## NiPtSi2 (#31)
PBEsol results
average DOS within approximately ±0.2 eV of the Fermi level: 0.278 states/eV per atom